Calculated properties

| crystal | system | theory | remark | energy barrier relative to the adsorbed reactants [eV] | saddle-point energy relative to the reactant asymptote [eV] | activation barrier for the reverse reaction, starting from the adsorbed products [eV] | largest energy rise from any state to any later state along the reaction coordinate, including product desorption [eV] |
|---|---|---|---|---|---|---|---|
| α-cristobalite SiO2(101) with 4.9 single silanols per nm² | reaction O-H* + Ti(OtBu)4 → O-Ti(OtBu)3* + tBuOH (first ligand exchange), 1.63 nm² cell | HSE06-D3(BJ)//r2SCAN+rVV10 with a ωB97M-V cluster correction | r2SCAN+rVV10 missed its lab check on barriers | 0.55 | -0.79 | 0.27 | 0.55 |